crystal & space group & case & functional & remark & result & experimental value \\
\hline
CsKAu & C2/m & - & r²SCAN, from the optical spectrum & - & plasma energy of the free electrons 2.16 eV & - \\
CaAuAs & F$\bar{4}$3m & - & r²SCAN+rVV10 & - & volume 23.0 Å³/atom & - \\
Ba2PdO4 & I4/mmm & - & r²SCAN & - & volume 15.6 Å³/atom & - \\
Sr$_2$OI$_2$ & Ibam & - & r²SCAN & - & electronic permittivity by r2SCAN 3.72 & - \\
Ba$_3$AlSb$_3$ & Cmce & - & r²SCAN & - & density 4.87 g/cm³; energy above competing phases -38 meV/atom; cohesive energy 3.62 eV/atom & density 4.998 g/cm³ (orthorhombic, calculated from the unit cell, X-ray diffraction) \\
Pb$_2$OS & P2$_1$/m & - & r²SCAN+rVV10 & - & lowest optical vibration at Γ 44 cm⁻¹; highest vibration at Γ, with the longitudinal shift 429 cm⁻¹ & - \\
Sc$_2$Re$_3$Al & P6$_3$/mmc & - & r²SCAN & - & formation energy -0.44 eV/atom & - \\
As$_2$Te$_2$S & P2$_1$/c & - & r²SCAN+rVV10 & - & density 5.14 g/cm³; energy above competing phases 14 meV/atom; cohesive energy 2.90 eV/atom & - \\
Ti$_2$Cu & I4/mcm & - & r²SCAN & - & magnetic moment 0.00 μB/atom & - \\
CuAlI$_4$ & I$\bar{4}$ & temperature: 300, bands: hse06, carriers: holes, doping: 19 & r²SCAN's bands fitted to HSE06's (with spin-orbit coupling) & - & band gap of the bands used, in HSE06 with spin-orbit coupling 3.57 eV & - \\
BaPbBr$_2$Cl$_2$ & Pc & - & r²SCAN & - & magnetic moment 0.00 μB/atom & - \\
Li$_2$AgAs & Cmcm & - & r²SCAN+rVV10 & - & density 4.68 g/cm³; energy above competing phases 48 meV/atom; cohesive energy 2.87 eV/atom & - \\
CsAuF$_6$ & R$\bar{3}$ & - & r²SCAN+rVV10 & - & change of the mean refractive index with pressure 32.07 10⁻³ per GPa; largest acousto-optic figure of merit for longitudinal sound 41.75 10⁻¹⁵ s³/kg; largest Brillouin figure n⁷p²/ρv 251 10⁻⁹ m² s/kg & - \\
HfAuGa & P$\bar{6}$m2 & element: Au & PBEsol, harmonic & - & root-mean-square displacement of Au along one axis at 298 K by PBEsol 0.075 Å & - \\
Li$_3$Y$_4$Ir$_2$I$_6$ & Pm & - & r²SCAN+rVV10 & - & formation energy -1.23 eV/atom & - \\
Al$_2$B$_3$O$_6$N & P6$_3$mc & - & r²SCAN & - & density 3.23 g/cm³; energy above competing phases 145 meV/atom; cohesive energy 6.51 eV/atom & - \\
K$_7$TaAs$_4$ & Pmn2$_1$ & - & r²SCAN+rVV10 & - & magnetic moment 0.00 μB/atom & - \\
I-Cu$_2$MoS$_4$ & - & - & r²SCAN+rVV10 & - & density 4.02 g/cm³; energy above competing phases 64 meV/atom; cohesive energy 4.32 eV/atom & - \\
chalcopyrite ZnSiAs$_2$ & I$\bar{4}$2d & - & HSE & - & calculated band gap 1.77 eV & band gap 1.74 eV (chalcopyrite, 298 K, pseudodirect) \\
In$_2$(NO$_2$)Cl$_5$ & Amm2 & - & the Bethe-Salpeter equation (on r²SCAN's bands) & - & binding energy of the lowest singlet exciton by the Bethe-Salpeter equation 3.086 eV; separation of the first bright exciton from the lowest singlet 2345 meV; total oscillator strength of the first bright exciton 0.55 per nm³; best-polarised oscillator strength of the first bright exciton 1.6 per nm³; height of the lowest singlet exciton above the lowest triplet 1171.0 meV & - \\
CaPt2Ga2 & I4/mmm & - & GGA-PBEsol & - & formation energy -0.81 eV/atom & - \\
LiCd2BrCl4 & R3m & - & r²SCAN+D4 & without LO-TO splitting & highest zone-center phonon 451 cm-1 & - \\
Ge2BrCl3 & P21 & - & optB88-vdW & - & calculated least direct gap 3.02 eV & - \\
Rb2LiTeI & P4/nmm & - & DD-r²SCANH with spin-orbit coupling & - & calculated band gap 3.85 eV & - \\
V$_2$IrBe$_3$ & R$\bar{3}$m & - & r²SCAN & - & volume 10.9 Å³/atom & - \\
LaNbO$_4$ & I4$_1$/a & gap: HSE06 & the Bethe-Salpeter equation (on r²SCAN's bands, from HSE06's gap) & - & photon energy of the first bright exciton (counted from HSE06's gap) 4.83 eV & - \\
KTe$_3$ & C2/m & - & r²SCAN+rVV10 & - & density 4.31 g/cm³; cohesive energy 2.56 eV/atom; states at Fermi level 0.437 per eV per atom & - \\
CNCl & Pmmn & - & optB86b-vdW & - & formation energy 0.29 eV/atom & - \\
Cs3SbS4 & R3m & - & r²SCAN+rVV10 & - & bulk modulus 17 GPa & - \\
AgMgInI$_6$ & R3 & - & r²SCAN+rVV10 & - & electron effective mass 2.00 m_e & - \\
Rb$_3$SnBiH$_2$ & R3m & - & r²SCAN+rVV10 & - & magnetic moment 0.00 μB/atom & - \\
KAg$_2$As & I4/mmm & - & r²SCAN & - & static dielectric constant 12.7 & - \\